{"formula": "reaction Mo(C6H6)2* + O* → Mo(C6H6)* + cyclo[CH(O)CHCHCHCHCH]* on Mo(110)", "xc": "optB88-vdW//rev-vdW-DF2", "remark": "the same calculation in rev-vdW-DF2 missed its lab check; the path may rise further; only an estimate, as no saddle converged", "activation barrier from the separately adsorbed reactants [eV]": 1.23}
{"formula": "*CH3C(CH3)O + *O → *CH3C(CH2)O + *OH on Ru(0001)", "xc": "RPBE//rev-vdW-DF2", "remark": "the barrier may be too low, as DFT didn't follow the whole path", "activation barrier from the separately adsorbed reactants [eV]": 0.78}
{"formula": "the reaction Rh(EtCp)(CO)2* + O* → Rh(EtCp)(CO)* + CO2* on Rh(111)", "xc": "RPBE//rev-vdW-DF2", "activation barrier from the separately adsorbed reactants [eV]": 1.42}
{"formula": "surface reaction of acac ligands with adsorbed NH3 to adsorbed Hacac and NH2 on Ir(211)", "case": "Hacac: acetylacetone (enol), acac: acetylacetonate", "xc": "RPBE//rev-vdW-DF2", "remark": "the barrier may be too low, as DFT didn't follow the whole path", "activation barrier from the separately adsorbed reactants [eV]": 1.14}